Computed values

The reaction AlMe2(OiPr) → AlMe(OiPr)* + Me* (AlMe2(OiPr) = isopropoxodimethylaluminium) at a full inhibitor layer of butanethiol (bound by BuSH → C4H9S* + ½ H2; 5.7 per nm²) on pristine Ru(0001) (supercell area of 1.57 nm²) was studied in r²SCAN+rVV10 (remark: not checked against measurements; the inhibitors move aside, over an unknown barrier), where its ΔE_r for forming the adsorbed products from the non-interacting reactants equals 1.22 eV.
Within ωB97M-V//ωB97X-D3(BJ), the gas-phase dissociative electron attachment e⁻ + InMe(OtBu) → InMe⁻ + OtBu (remark: not checked against measurements) is found to have a thermochemical reaction threshold ΔE(0 K) of 1.83 eV.
An H atom (of a hydroxyl; nearest O at 1.001 and 1.74 Å; its O has Ga at 1.88 Å (which has 4 O), In at 2.24 Å (6 O), Zn at 2.25 Å (5 O)) at interstitial H (charge +1; as a hydroxyl; nearest metals Ga at 2.3 Å, Ga at 2.7 Å, Zn at 2.7 Å, In at 2.8 Å and Zn at 3.0 Å) in non-crystalline InGaZnO4 formed by cooling at 270 kelvin per picosecond was studied in LAK on r²SCAN geometries (remark: such values missed their lab check, which had only other elements; a learned potential made the glass), where its ²H NMR quadrupolar coupling parameter C_Q equals 0.193 MHz and its electric field gradient asymmetry parameter equals 0.11.
Within r²SCAN+rVV10, the band of the O-H stretch of weakly hydrogen-bonded OH bonded to two Hf (one mode per cell) at the reacting site after the step OH* + aniline → NHPh* + H2O on hydroxylated m-HfO2(-111) with 2.3 terminal and 2.3 bridging OH groups per nm² (simulation cell of 1.3 nm²) (remark: such values missed their lab check in r2SCAN+rVV10; the product may have lower forms) is found to have a harm. freq. of 3588 cm⁻¹ and a harmonic wavenumber with deuterium substituted for hydrogen of 2612 cm⁻¹.